clean tungsten (110) surface, reaction C3H9Si* → CH3* + C2H6Si* at a full inhibitor layer of chlorotrimethylsilane (bound by SiMe3Cl → SiC3H9* + Cl*; 2.0 per nm²), 1.48 nm² cell by r2SCAN+rVV10 -> Bader charge of the reacting W atom at the transition state 0.22 e, Bader charge of the reacting Si atom at the transition state 1.39 e, Bader charge of the reacting C atom at the transition state -0.47 e
amorphous HfO₂ with 6.7 OH/nm², reaction O-H* + HfCpCl3 → O-HfCl3* + CpH (HfCpCl3 = trichloro(cyclopentadienyl)hafnium) at a full inhibitor layer of acetic acid (bound by AcOH + OH* → C2H3O2* + H2O; 6.7 per nm²), less one molecule per cell,, 1.19 nm² cell, gas at 10 Pa by transition-state theory on optB88-vdW//r2SCAN+rVV10 (remark: not checked against measurements; a surface atom is drawn up, over an unknown barrier; one patch of a glass that a learned potential made; with estimated vibrations) -> log10 of the rate constant of desorption of the gaseous product in s⁻¹ (250 °C) 13.0
amorphous SiO₂ with 4.1 OH/nm², reaction O-[C10H23Si]* + HfCp(NMe2)3 → O-Hf(C5H5)(NMe2)2* + [C10H23Si]NMe2 (HfCp(NMe2)3 = (cyclopentadienyl)tris(dimethylamido)hafnium) at a full inhibitor layer of (dimethylamino)dimethyl(octyl)silane (bound by SiMe2(nOct)(NMe2) + H* → SiC10H23* + C2H7N; 2.8 per nm²), less one molecule per cell,, 1.45 nm² cell, gas at 10 Pa by transition-state theory on r2SCAN+rVV10 (remark: not checked against measurements; one patch of a glass that a learned potential made; the reference layer relaxed to a lower form; the slab has a lower form; with estimated vibrations) -> log10 of the prefactor of the reaction from the adsorbed state in s⁻¹ (250 °C) 9.3, log10 of the rate constant of the reaction from the adsorbed state in s⁻¹ (250 °C) -17.8
clean ruthenium (0001) surface, reaction imidazole → C3H3N2* + H* (by C-H scission), 1.01 nm² cell by rev-vdW-DF2//r2SCAN+rVV10 (remark: r2SCAN+rVV10 missed its lab check on barriers; a lower path may exist) -> activation barrier (from the adsorbed state) 0.39 eV, transition-state energy (relative to the separated reactants) -1.31 eV
clean TiN(100) surface, reaction [C8H17S]* + Mo(CO)6 → [C8H17S]Mo(CO)5* + CO at a full inhibitor layer of 1-octanethiol (bound by OctSH → C8H17S* + ½ H2; 5.6 per nm²), 1.78 nm² cell, gas at 10 Pa by transition-state theory on rev-vdW-DF2//r2SCAN+rVV10 (remark: not checked against measurements; from a constrained structure, not a true saddle; with estimated vibrations) -> log10 of the rate constant of the reaction from the adsorbed state in s⁻¹ (250 °C) -83.0
clean copper (111) surface, reaction CoCp(CO)2 → Co(CO)2* + C5H5* (CoCp(CO)2 = dicarbonyl(cyclopentadienyl)cobalt) at a full inhibitor layer of aniline (bound by aniline → C6H6N* + ½ H2; 5.4 per nm²), less one molecule per cell,, 1.48 nm² cell by optB88-vdW//r2SCAN+rVV10 (remark: not checked against measurements; from a constrained structure, not a true saddle; the inhibitors move aside, over an unknown barrier) -> transition-state energy (relative to the separated reactants) 2.80 eV, activation barrier (from the adsorbed state) 3.39 eV, shift of the transition-state energy by the inhibitor (inhibited less uninhibited surface, each at its best site) 3.19 eV
amorphous Al2O3 with 7.2 OH per nm², reaction O-H* + MoCl5 → O-MoCl4* + HCl at a full inhibitor layer of FC6H4NH2 (bound by FC6H4NH2 + OH* → C6H5NF* + H2O; 3.6 per nm²), less one molecule per cell,, 1.11 nm² cell, gas at 10 Pa by transition-state theory on HSE06-D3(BJ)//r2SCAN+rVV10 (remark: not checked against measurements; one patch of a glass that a learned potential made; the slab has a lower form; with estimated vibrations) -> Arrhenius activation energy of the reaction from the adsorbed state (400 °C) 1.30 eV, log10 of the rate constant of the reaction from the adsorbed state in s⁻¹ (400 °C) 4.7, log10 of the reaction probability per collision (400 °C) -2.0